Calculated properties

According to HISS, an Y dopant on an Al site neighboring a vacancy on the Al sublattice (Y_Al–V_Al) in AlN (spin state with total moment 2 μB for defect charge -1 and 1 μB for defect charge -2, metastable form of the defect at charge -2) (remark: such values missed their lab check) has a relaxation energy (charge -1, from the geometry of charge -2) of 0.91 eV, a Huang Rhys factor (charge -1, from the geometry of charge -2) of 17, an effective phonon energy (charge -1, along the -1/-2 configuration coordinate) of 46 meV, a relaxation energy (charge -2, from the geometry of charge -1) of 0.92 eV, a Huang Rhys factor (charge -2, from the geometry of charge -1) of 18 and an effective phonon energy (charge -2, along the -1/-2 configuration coordinate) of 46 meV. According to DD-r²SCAN, a vacancy on the Hf sublattice (V_Hf) in HfO₂ [Pca2₁, no. 29] (spin state with total moment 0 μB for defect charge -2 and 1 μB for defect charge -3, metastable form of the defect at charge -3) (remark: a lower electronic state was found; one charge is never the lowest (negative U); from an extrapolated curve; such values missed their lab check) has a relaxation energy (charge -3, from the geometry of charge -2) of 4.86 eV. At the HSE06 level, a vacancy on the Si sublattice neighboring a vacancy on the Si sublattice (V_Si–V_Si) in 4H-SiC [P6₃mc, no. 186] (kk configuration on Si sites, total magnetic moment 3 μ_B for q = -1 and 4 μ_B for q = -2) (remark: the same atoms are lower as another defect; the spin is unsure; the pair isn't bound at some charges; such values missed their lab check) shows a relaxation energy (charge -1, from the geometry of charge -2) of 0.13 eV. According to HISS, Re on Si's site in β-Si3N4 [P63/m] (net spin 1 μB at charge 0 and 0 μB at charge -1) (remark: such values missed their lab check) has a relaxation energy (charge 0, from the geometry of charge -1) of 0.71 eV, a Huang Rhys factor (charge 0, from the geometry of charge -1) of 15, an effective phonon energy (charge 0, along the 0/-1 configuration coordinate) of 38 meV, a relaxation energy (charge -1, from the geometry of charge 0) of 0.71 eV, a Huang Rhys factor (charge -1, from the geometry of charge 0) of 15 and an effective phonon energy (charge -1, along the 0/-1 configuration coordinate) of 39 meV. At the r2SCAN level, a vacancy on the Hf sublattice (V_Hf) in hafnon (HfSiO₄) (total magnetic moment 1 μB for q = -1 and 0 μB for q = -2) (remark: one charge is never the lowest (negative U); from an extrapolated curve; such values missed their lab check) shows a relaxation energy (charge -1, from the geometry of charge -2) of 0.59 eV and a Huang Rhys factor (charge -1, from the geometry of charge -2) of 13. At the DD-r²SCAN level, an As dopant on an O site (As_O) in quartz (SiO₂) [P3₂21, no. 154] (total magnetic moment 0 μB for q = +3 and 1 μB for q = +2) (remark: it has rearranged away from the named sites; a lower electronic state was found; an unsure charge correction; a lower state was found; such values missed their lab check) shows a relaxation energy (charge +3, from the geometry of charge +2) of 1.87 eV and a relaxation energy (charge +2, from the geometry of charge +3) of 2.34 eV. At the r2SCAN level, an Ag dopant on a Ti site (Ag_Ti) in rutile TiO₂ (spin state with total moment 0 μB for defect charge -1 and 1 μB for defect charge -2, metastable form of the defect at charge -2) (remark: the spin is unsure; a lower electronic state was found; depends on the cell's size; such values missed their lab check) shows a relaxation energy (charge -1, from the geometry of charge -2) of 0.77 eV, a Huang Rhys factor (charge -1, from the geometry of charge -2) of 16, an effective phonon energy (charge -1, along the -1/-2 configuration coordinate) of 38 meV, a relaxation energy (charge -2, from the geometry of charge -1) of 0.88 eV, a Huang Rhys factor (charge -2, from the geometry of charge -1) of 24 and an effective phonon energy (charge -2, along the -1/-2 configuration coordinate) of 29 meV. At the HSE06 level, Re at a substitutional site (Re_Si) in Si (total magnetic moment 1 μB for q = 0 and 0 μB for q = -1) (remark: such values missed their lab check) shows a relaxation energy (charge 0, from the geometry of charge -1) of 0.05 eV, a Huang Rhys factor (charge 0, from the geometry of charge -1) of 1.5, an effective phonon energy (charge 0, along the 0/-1 configuration coordinate) of 36 meV, a relaxation energy (charge -1, from the geometry of charge 0) of 0.06 eV, a Huang Rhys factor (charge -1, from the geometry of charge 0) of 1.5 and an effective phonon energy (charge -1, along the 0/-1 configuration coordinate) of 37 meV. At the DD-r²SCAN level, a B dopant on a Ga site (B_Ga) in GaN (total magnetic moment 1 μB for q = +1 and 0 μB for q = 0) (remark: from an extrapolated curve; such values missed their lab check) shows a relaxation energy (charge +1, from the geometry of charge 0) of 1.61 eV and a Huang Rhys factor (charge +1, from the geometry of charge 0) of 40. At the r2SCAN level, Co on Ge's site in diamond-cubic Ge [Fd-3m] (net spin 2 μB at charge -1 and 3 μB at charge -2) (remark: depends on the cell's size; this level is far from its measurements; such values missed their lab check) shows a relaxation energy (charge -1, from the geometry of charge -2) of 0.02 eV, a Huang Rhys factor (charge -1, from the geometry of charge -2) of 1.6, an effective phonon energy (charge -1, along the -1/-2 configuration coordinate) of 14 meV, a relaxation energy (charge -2, from the geometry of charge -1) of 0.03 eV, a Huang Rhys factor (charge -2, from the geometry of charge -1) of 1.9 and an effective phonon energy (charge -2, along the -1/-2 configuration coordinate) of 15 meV. At the HSE06 level, a Mn dopant on a Ga site (Mn_Ga) in β-Ga₂O₃ (Ga site with O coordination number 6 and average bond distance 2.00 Å, supercell moment 3 μB for charge +1, 4 μB for charge 0) (remark: such values missed their lab check) shows a relaxation energy (charge +1, from the geometry of charge 0) of 1.25 eV, a Huang Rhys factor (charge +1, from the geometry of charge 0) of 24, an effective phonon energy (charge +1, along the +1/0 configuration coordinate) of 48 meV, a relaxation energy (charge 0, from the geometry of charge +1) of 1.35 eV, a Huang Rhys factor (charge 0, from the geometry of charge +1) of 29 and an effective phonon energy (charge 0, along the +1/0 configuration coordinate) of 42 meV. At the HSE06 level, a Re dopant on a Zr site (Re_Zr) in monoclinic ZrO₂ [P2₁/c, no. 14] (spin state with total moment 0 μB for defect charge -3 and 1 μB for defect charge -4, metastable form of the defect at charge -3) (remark: one charge is never the lowest (negative U); a lower electronic state was found; such values missed their lab check) shows a relaxation energy (charge -3, from the geometry of charge -4) of 0.96 eV, a Huang Rhys factor (charge -3, from the geometry of charge -4) of 25, an effective phonon energy (charge -3, along the -3/-4 configuration coordinate) of 31 meV, a relaxation energy (charge -4, from the geometry of charge -3) of 0.98 eV, a Huang Rhys factor (charge -4, from the geometry of charge -3) of 25 and an effective phonon energy (charge -4, along the -3/-4 configuration coordinate) of 32 meV. At the r2SCAN level, a vacancy on the In sublattice (V_In) in bixbyite In₂O₃ [Ia-3, no. 206] (6-fold O-coordinated In site, mean distance 2.18 Å, total magnetic moment 1 μB for q = -2 and 0 μB for q = -3, metastable configuration for q = -2) (remark: one charge is never the lowest (negative U); such values missed their lab check) shows a relaxation energy (charge -2, from the geometry of charge -3) of 0.35 eV, a Huang Rhys factor (charge -2, from the geometry of charge -3) of 7.5, an effective phonon energy (charge -2, along the -2/-3 configuration coordinate) of 30 meV, a relaxation energy (charge -3, from the geometry of charge -2) of 0.41 eV, a Huang Rhys factor (charge -3, from the geometry of charge -2) of 8.6 and an effective phonon energy (charge -3, along the -2/-3 configuration coordinate) of 34 meV. At the DD-r²SCAN level, a C dopant on a Si site neighboring a vacancy on the Si sublattice (C_Si–V_Si) in zinc blende Si₀.₅Ge₀.₅ [F-43m, no. 216] (atomically ordered alloy, net magnetization 1 μB/cell (q = -1), 0 μB/cell (q = -2)) (remark: the spin is unsure; the same atoms are lower as another defect; a lower electronic state was found; such values missed their lab check) shows a relaxation energy (charge -1, from the geometry of charge -2) of 0.15 eV, a Huang Rhys factor (charge -1, from the geometry of charge -2) of 12, an effective phonon energy (charge -1, along the -1/-2 configuration coordinate) of 12 meV, a relaxation energy (charge -2, from the geometry of charge -1) of 0.23 eV, a Huang Rhys factor (charge -2, from the geometry of charge -1) of 17 and an effective phonon energy (charge -2, along the -1/-2 configuration coordinate) of 14 meV. At the HISS level, a P dopant on an O site (P_O) in InGaZnO₄ [P2/m, no. 10] (cation-ordered model, O sublattice site surrounded by 3 In + 1 Zn at 2.12 Å on average, spin moment 0 μB at charge +7 and 1 μB at charge +6, higher-energy local minimum at charge +7) (remark: it has rearranged away from the named sites; one charge is never the lowest (negative U); an unsure charge correction; such values missed their lab check) shows a relaxation energy (charge +7, from the geometry of charge +6) of 1.55 eV.